Calculated properties

Calculations on the gas-phase dissociation AgMe⁺ → Ag⁺ + CH3 with ωB97M-V//ωB97X-D3(BJ) (remark: not checked against measurements) yield a ΔE of dissociation at 0 K of 1.02 eV.
Calculations on the dissociation of adsorbed SiH into adsorbed H and Si on Rh(111) with optB88-vdW//rev-vdW-DF2 (remark: the same calculation in rev-vdW-DF2 missed its lab check; the saddle is mainly another motion than the bond's breaking) yield a barrier height from the adsorbed reactant to the transition state of 0.58 eV.
With transition-state theory on optB88-vdW//r²SCAN+rVV10, we obtain for the reaction Ru(tmm)(CO)3 → Ru(tmm)(CO)2* + CO (Ru(tmm)(CO)3 = tricarbonyl(trimethylenemethane)ruthenium) at a full inhibitor layer of 3-hexyne (bound by hexyne + H* → C6H11*; 3.0 per nm²), less one molecule per cell, on hydroxylated m-ZrO2(-111) slab carrying 4.5 bridging OH per nm² (at a gas pressure of 10 Pa, in a 1.33 nm² simulation cell) (remark: not checked against measurements; an unconfirmed saddle; the reference layer relaxed to a lower form; with estimated vibrations) a log10 of the rate constant from the adsorbed state in s⁻¹ at 250 °C of -6.0.
Calculations on an O atom (bonded to 3 In and 1 Zn; 3.90 Å from the defect) at an O vacancy (charge +2; the missing O was bonded to 3 In; nearest metals In at 2.3 Å, In at 2.5 Å, In at 2.7 Å, Ga at 3.2 Å and Ga at 3.6 Å) in low-density a-InGaZnO4 (ρ = 4.75 g/cm³) with r2SCAN meta-GGA (remark: not checked against measurements; a learned potential made the glass; without the cell's charged background, about 0.2 eV higher per unit of positive charge; with the core hole its sign may differ) yield an initial-state O 1s core-level shift (CLS) from the mean O binding energy in the defect-free film of 0.19 eV and an initial-state O 1s core-level binding energy shift relative to the same atom in the defect-free structure of -0.02 eV.
Calculations on an adlayer of C6H6 on Ru(0001) (1.59 nm² cell) with rev-vdW-DF2 yield a work function at a coverage of 0.6 per nm² of 4.62 eV, a Δq_Bader per adsorbate (mean, negative for electron gain) at 0.6 nm⁻² of -0.31 e, a work function at a coverage of 1.3 per nm² of 4.13 eV, a Δq_Bader per adsorbate (mean, negative for electron gain) at 1.3 nm⁻² of -0.40 e, a work function at a coverage of 1.9 per nm² of 3.77 eV and a Δq_Bader per adsorbate (mean, negative for electron gain) at 1.9 nm⁻² of -0.46 e.
Calculations on tungsten (space group Im-3m, no. 229) ([100] tensile deformation with full transverse and shear relaxation) with RPBE (remark: the same calculation in r2SCAN missed its lab check) yield an ideal tensile strength σ_ideal at the first Cauchy stress maximum of 27.6 GPa.
With r2SCAN meta-GGA, we obtain for an In atom (bonded to 4 O; 3.01 Å from the defect) at an O vacancy holding one H (charge +1; as H on metal; the missing O was bonded to 3 In and 1 Zn; nearest metals In at 2.0 Å, Zn at 2.5 Å, In at 2.6 Å, In at 2.8 Å and In at 3.0 Å) in amorphous In-Zn oxide (In:Zn = 5:1) (remark: such values missed their lab check, which had only other elements; a learned potential made the glass) a ¹¹⁵In quadrupolar coupling constant C_Q of 289 MHz and an electric-field-gradient (EFG) asymmetry η of 0.37.
Calculations on tetrakis(dimethylamido)hafnium adsorbed on methylated amorphous SiO2 (a model of SiOCH), with 2.8 Si-CH3 and 1.4 OH per nm² (1.45 nm² cell) with transition-state theory on optB88-vdW//r²SCAN+rVV10 (remark: not checked against measurements; one patch of a glass that a learned potential made; the slab may have a lower form) yield an Arrhenius activation energy for molecular desorption (250 °C) of 1.21 eV, a common logarithm of k_des in s⁻¹ for the molecularly adsorbed species leaving intact at 150 °C of 7.8, a common logarithm of k_des in s⁻¹ for the molecularly adsorbed species leaving intact at 250 °C of 10.5 and a common logarithm of k_des in s⁻¹ for the molecularly adsorbed species leaving intact at 350 °C of 12.4.
With ωB97M-V//r²SCAN+rVV10, we obtain for atomic F adsorbed on Si(111), with one CH3 on each top Si atom (0.87/nm² coverage) (remark: not checked against measurements; a bond of the surface opens) an E_ads (negative for stable adsorption) of -2.78 eV and a binding energy relative to ½ F2 (negative = more stable than ½ F2) of -1.97 eV.
With ωB97M-V without VV10//ωB97X-D3(BJ), we obtain for gaseous ZnEt(NEtMe) (name: ethyl(ethylmethylamido)zinc) (remark: not checked against measurements) a static isotropic electronic polarizability α_iso of 14.9 Å3.
Calculations on Ge_Al–N_O in sapphire (aluminium oxide) (charge 0, C1 symmetry, local vibrational mode: the only one) with PBEsol at r²SCAN's lattice (remark: its lab check passed, but had no case like this) yield a harmonic vibrational frequency of 925 cm⁻¹.
Calculations on antimony-doped Hf0.5Zr0.5O2 in the polar Pca2_1 phase, Sb on 6.25% of cation sites with compensating V_O on 1.56% of O sites (zero stress, single Hf15Zr15Sb2O63 SQS, single domain, axis 1 ∥ long axis, axis 3 ∥ P (fluorite reference)) with r²SCAN+rVV10 (remark: not checked against measurements) yield a piezoelectric constant e33 of -1.31 C m⁻², a piezoelectric constant e31 of -1.57 C m⁻², a piezoelectric constant e32 of -1.48 C m⁻², a piezoelectric constant e15 of -0.28 C m⁻² and a piezoelectric constant e24 of 0.65 C m⁻².
With optB88-vdW//rev-vdW-DF2, we obtain for the reaction CHNH2* → NH2* + CH* on Si-terminated tetragonal WSi2(112) (remark: the same calculation in rev-vdW-DF2 missed its lab check; the surface itself rearranges) a barrier height from the adsorbed reactant to the transition state of 0.58 eV.
With LAK + Landauer transport, we obtain for P substituting for Si at the (011) twin boundary in C54 TiSi2 (3.53 solute atoms per nm², with a the shortest axis and c the longest) (remark: the same calculation in r2SCAN missed its lab check on pure metals' clean boundaries; the solute hardly binds there; the solute's site lies off the boundary plane; may not be converged) a ΔγGB (specific resistance change from the clean GB) of 0.181 fΩ m², an area-specific resistance of 0.995 fΩ m², an average probability of electron reflection of 38.0 % and a ballistic Landauer conductance per unit area of 0.3819 ×10¹⁵ S/m².
Calculations on HfCl4 adsorbed on a full inhibitor layer of acetylacetone (enol) (bound by Hacac → C5H7O2* + ½ H2; 2.7 per nm²) on clean (0001) surface of cobalt (at a gas pressure of 10 Pa, in a 1.47 nm² simulation cell) with transition-state theory on r²SCAN+rVV10 (remark: not checked against measurements; with estimated vibrations) yield a log10 of the equilibrium fractional coverage by the intact molecule at 250 °C, ignoring reactions of -9.2.
With ωB97M-V without VV10//ωB97X-D3(BJ), we obtain for gaseous SnCl2(OH) (name: dichloro(hydroxo)tin) a permanent dipole moment of 2.45 D.
Calculations on the reaction Mo(CO)6 → MoC6O6(NH2)* (in which the surface's Si-N bond parts, with what it took from the surface in brackets) at a full inhibitor layer of butanoic acid (bound by nPrCOOH + NH2* → C4H7O2* + NH3; 4.3 per nm²), less one molecule per cell, on amorphous Si3N4 with 4.3×10¹⁴ cm⁻² NH2 and 4.3×10¹⁴ cm⁻² NH (at a gas pressure of 10 Pa, in a 1.16 nm² simulation cell) with transition-state theory on ωB97M-V//r²SCAN+rVV10 (remark: not checked against measurements; its edge-sharing tetrahedra may be unusually reactive; one patch of a glass that a learned potential made; the slab has a lower form; with estimated vibrations) yield a log10 of the rate constant from the adsorbed state in s⁻¹ at 250 °C of -6.3.
Calculations on the reaction MoO((CH3)3CN)* → Mo((CH3)3CN)* + O* on Mo(110) with harmonic transition-state theory on optB88-vdW//rev-vdW-DF2 (remark: the same calculation in rev-vdW-DF2 missed its lab check on barriers; a ligand is bound by another atom than usual; the saddle has no imaginary mode on a rigid slab; the barrier may be too low, as DFT didn't follow the whole path; an earlier saddle may be higher) yield a log10 of the forward rate constant in s⁻¹ at 200 °C of 8.5, a log10 of the forward rate constant in s⁻¹ at 300 °C of 9.4 and a log10 of the forward rate constant in s⁻¹ at 400 °C of 10.0.
Calculations on shear displacement of 1/3[-1-123] across the (11-22) slip plane in aluminum nitride (space group P63mc, no. 186) (glide plane in the 1.01 Å interlayer gap) with LDA on r²SCAN geometries (remark: not checked against measurements) yield an unstable SFE with both in-plane and out-of-plane relaxation of 3784 mJ/m².
Calculations on Ag diffusing interstitially in baddeleyite-type hafnium dioxide (path: the lowest for long-range travel within one plane, charge +2) with HSE06 hybrid DFT (remark: a rival form or path lies close; not checked against measurements) yield a ΔVm (> 0 if the migration barrier rises under compression) of 5.6 Å3.
Calculations on an O atom (bonded to 2 Ga at 1.84 to 1.88 Å and 1 Zn at 1.98 Å; 3.9 Å into the amorphous InGa3Zn2O8 from the interface) in a stack of all-amorphous Al2O3-on-InGa3Zn2O8 stack with PBEsol ΔSCF on HSE06 geometries (remark: atoms' shifts narrowly missed their lab check; one small model of the interface) yield an O 1s chemical shift from the average binding energy in the bulk-like region of the amorphous InGa3Zn2O8 of 0.03 eV, an initial-state contribution to the O 1s core-level shift relative to the mean line inside the amorphous InGa3Zn2O8 of -0.13 eV and a final-state (relaxation) component of the O 1s chemical shift referenced to the mean peak position inside the amorphous InGa3Zn2O8 of 0.16 eV.
With r2SCAN meta-GGA, we obtain for an In atom (bonded to 5 O; to 6 O without the defect; 2.68 Å from the defect) at an O vacancy (charge 0; the missing O was bonded to 2 In and 2 Zn; nearest metals Zn at 1.7 Å, Zn at 1.8 Å, In at 2.4 Å, In at 2.7 Å and Zn at 2.7 Å) in amorphous InGaZnO_x (In/Ga/Zn molar ratio 5/1/3) (remark: such values missed their lab check, which had only other elements; a learned potential made the glass; the sign means little, as η is near 1) a ¹¹⁵In quadrupolar coupling constant C_Q of -216 MHz and an electric-field-gradient (EFG) asymmetry η of 0.91.
Calculations on gaseous tBuI (name: tert-butyl iodide) with r²SCAN-D4//ωB97X-D3(BJ) (remark: this method's mean absolute error is over its lab check's limit) yield a vertical ionization energy of 8.89 eV.
Calculations on the gas-phase dissociative electron attachment e⁻ + GaH2(OtBu) → GaH(OtBu) + H⁻ with PBE0-D3(BJ)//ωB97X-D3(BJ) (remark: not checked against measurements) yield a thermodynamic energy threshold E_thr at 0 K of 2.60 eV.